the reaction CoCp2* → Co(cyclo[CCHCHCHCH])(Cp)* + H* on Co/Si-terminated CoSi(100) precovered with 5.1 CH3 per nm², 1.56 nm² cell; r²SCAN+rVV10//rev-vdW-DF2 (remark: the same calculation in rev-vdW-DF2 missed its lab check on clean surfaces' barriers; any barrier to entering the layer is left out; the slab's lower magnetic state isn't used); energy of the transition state relative to the gas-phase reactant -0.58 eV
the reaction CH3CH2I* → CH2CH2I* + H* on Ru(0001) precovered with 1.3 dmbd per nm², 1.59 nm² cell, dmbd: 2,3-dimethylbutadiene; optB88-vdW//rev-vdW-DF2 (remark: the same calculation in rev-vdW-DF2 missed its lab check on clean surfaces' barriers; any barrier to entering the layer is left out; a reactant or product has no intact minimum; further bonds break past the saddle); energy of the transition state relative to the gas-phase reactant -1.15 eV
H2O* → OH* + H* on acac-precovered Ir(211) (1.6 acac/nm²), 1.82 nm² cell, acac: acetylacetonate; r²SCAN+rVV10//rev-vdW-DF2 (remark: the same calculation in rev-vdW-DF2 missed its lab check on clean surfaces' barriers; the layer has a lower arrangement that the search missed; counts from the reactant's rearranged layer; the top may be too high, as its layer is in a higher form than the reactant's; the search may have missed a lower arrangement of the layer; any barrier to entering the layer is left out); energy of the transition state relative to the gas-phase reactant -0.20 eV
reaction Cu(hfac)(cod)* → Cu(cod)* + hfac* on Al-terminated θ-CuAl2(001) precovered with 3.8 C2H5 per nm², 1.83 nm² cell, cod: 1,5-cyclooctadiene, hfac: hexafluoroacetylacetonate; optB88-vdW//rev-vdW-DF2 (remark: the same calculation in rev-vdW-DF2 missed its lab check on clean surfaces' barriers; the layer rearranges into a higher form than its reference, and a lower one may exist); energy of the transition state relative to the gas-phase reactant -2.55 eV
SiH2Cl2* → SiHCl2* + H* on F-precovered, Si-terminated TaSi2(10-12) (15.7 F/nm²), 1.53 nm² surface supercell; optB88-vdW//rev-vdW-DF2 (remark: the same calculation in rev-vdW-DF2 missed its lab check on clean surfaces' barriers; the layer has a lower arrangement that the search missed; the surface itself rearranges; counts from the reactant's rearranged layer; the search may have missed a lower arrangement of the layer; may include a further rebuilding of the surface); energy of the transition state relative to the gas-phase reactant 1.30 eV
the reaction SiH4* → SiH3* + H* on Si-terminated NbSi2(10-12) precovered with 16.3 F per nm², 1.53 nm² cell; optB88-vdW//rev-vdW-DF2 (remark: the same calculation in rev-vdW-DF2 missed its lab check on clean surfaces' barriers; the layer has a lower arrangement that the search missed; the surface itself rearranges; the layer rearranges into a higher form than its reference, and a lower one may exist; may include a further rebuilding of the surface); energy of the transition state relative to the gas-phase reactant 1.36 eV
elementary step N2H4* → NH2NH* + H* on NH-covered Mo(321) with 12.6 preadsorbed NH per nm², 1.11 nm² surface supercell; RPBE//rev-vdW-DF2 (remark: any barrier to entering the layer is left out); energy of the transition state relative to the gas-phase reactant 0.39 eV
the reaction SiCl3N(CH3)2* → SiCl2N(CH3)2* + Cl* on Si-terminated Mo5Si3(110); RPBE//rev-vdW-DF2 (remark: the saddle is mainly another motion than the bond's breaking); energy of the transition state relative to the gas-phase reactant 1.19 eV